Calculated properties

## fluorinated monoclinic HfO2(-111) with a surface F density of 18.3 × 10¹⁴ cm⁻², B atom (bonded to 3 F, and to F of the surface) of intact adsorbed BF3, coverage 0.76 per nm²
PBEsol ΔSCF on r²SCAN+rVV10 geometries results
remark: its lab check passed, but had no case like this; the surface is metastable, as it has a lower form; a bond of the surface opens
E_B(B 1s) (adsorbate-free surface E_vac = 0, calibrated to one experimental line): 201.32 eV